DFT results

At the ωB97M-V//ωB97X-D3(BJ) level, gaseous TaCl4(OAc) (name: (acetato)tetrachlorotantalum) shows a Ta 5d character of the excess-electron orbital in the relaxed anion of 70 %, a Cl 3p character of the excess-electron orbital in the relaxed anion of 20 %, a C 2p character of the excess-electron orbital in the relaxed anion of 4 %, a portion of the geometry-optimised anion's extra-electron orbital falling outside the shells occupied in the free atoms of 6 % and an RMS radius of the excess-electron orbital in the relaxed anion of 1.7 Å.